Calculated properties

At the DFT (r2SCAN) level, Pd segregated at the Σ9 (114)[11̄0] symmetric tilt grain boundary in fcc Cu (solute on the Cu site 3.2 Å away from the interface plane, boundary area of 1.08 nm² per solute atom) (remark: this method missed its lab check) shows a ΔE_seg (bulk Cu substitutional reference, negative = exothermic segregation) of 0.04 eV.